Q: What does r²SCAN give for Rh$_2$As$_2$SeS [P2$_1$, No. 4]?
A: The electron effective mass is 0.50 electron masses.

Task: estimate the TPSS result for ZnAlPSe [R3m, No. 160].
Answer: electron effective mass 0.35 electron masses

Task: estimate the r2SCAN+D3(BJ) result for tetragonal RbLi2F3 [I4/mmm].
Answer: electron effective mass 0.57 electron masses

Q: What does mTASK give for LiAl$_2$NbO$_6$ [R3, No. 146] (remark: doubtful)?
A: The electron effective mass is 2.88 electron masses.

Q: What does PBEsol give for LiSc$_2$NbO$_6$ [R3, No. 146]?
A: The electron effective mass is 2.40 electron masses.

Task: estimate the MGGAC result for MgZn3STe3 [Pmm2].
Answer: electron effective mass 0.25 electron masses

Task: estimate the HLE17 result for InAu2AsS4 [P1].
Answer: electron effective mass 0.65 electron masses

Task: estimate the AM05 result for NaYLuF$_7$ [Amm2, No. 38].
Answer: electron effective mass 0.62 electron masses

Task: estimate the r²SCAN result for Cs$_2$KSc$_3$Te$_6$ [C2/m, No. 12] (remark: doubtful).
Answer: electron effective mass 0.64 electron masses

Task: estimate the vdW-DF-cx result for TiSi$_2$C$_3$ [P3m1, No. 156] (remark: doubtful).
Answer: electron effective mass 1.03 electron masses

Q: What does PBEsol give for RbTaAs2 [I-42d]?
A: The electron effective mass is 0.49 electron masses.

Q: What does r2SCAN+D3(BJ)-ATM give for AlNbO$_4$ [P2/c, No. 13]?
A: The electron effective mass is 1.44 electron masses.

Q: What does PBEsol give for Ga$_3$PAsSb [Cm, No. 8]?
A: The electron effective mass is 0.04 electron masses.

Q: What does optPBE-vdW give for Sc$_2$AlN$_3$ [P2/m, No. 10]?
A: The electron effective mass is 0.25 electron masses.

Q: What does HSE06 give for InSiCN [P3m1, No. 156]?
A: The electron effective mass is 0.25 electron masses.

Q: What does r²SCAN give for BaSrAlTaO$_6$ [F-43m, No. 216]?
A: The electron effective mass is 0.88 electron masses.

Q: What does WC give for MgZnCd$_2$Te$_4$ [Pm, No. 6]?
A: The electron effective mass is 0.09 electron masses.

Task: estimate the r²SCAN result for BaTlO$_6$I [P312, No. 149].
Answer: electron effective mass 0.48 electron masses

Q: What does N12 give for Rb$_2$K$_2$Ag$_2$AsP [Pm, No. 6]?
A: The electron effective mass is 0.34 electron masses.

Task: estimate the LDA result for Hf2TiSiC4 [P3m1].
Answer: electron effective mass 0.50 electron masses

Task: estimate the AK13 result for Y$_2$ScInN$_4$ [Pmmm, No. 47].
Answer: electron effective mass 0.29 electron masses

Q: What does HISS give for Hg$_2$PbSSe$_2$ [P3m1, No. 156]?
A: The electron effective mass is 0.15 electron masses.

Q: What does BEEF-vdW give for AgAlSnS$_4$ [I-4, No. 82]?
A: The electron effective mass is 0.28 electron masses.

Task: estimate the r²SCAN result for ordered Mg$_{0.5}$Hg$_{0.5}$O [C2/c, No. 15].
Answer: electron effective mass 0.48 electron masses